Simulation summary

| Formula | System | Method | Remark | ¹⁷O NMR quadrupolar coupling parameter C_Q [MHz] | Electric-field-gradient (EFG) asymmetry η |
|---|---|---|---|---|---|
| amorphous oxide of In and Zn in the atomic ratio 1:1 | O atom (bonded to 2 In and 2 Zn at 1.89 to 2.21 Å), quenched structure 2, no defects | r2SCAN | such values missed their lab check; a learned potential made the glass | -2.10 | 0.82 |
| a-In–Ga–Zn–O with cation ratio In:Ga:Zn = 5:1:6 | O atom (bonded to 2 In and 2 Zn; 2.68 Å from the defect) at an O vacancy holding two H (charge +2; as one H on metal and a hydroxyl; the missing O was bonded to 3 In; nearest metals In at 2.0 Å, In at 2.3 Å, In at 2.6 Å, In at 2.9 Å and In at 3.3 Å) | r2SCAN | such values missed their lab check; a learned potential made the glass | -1.13 | 0.80 |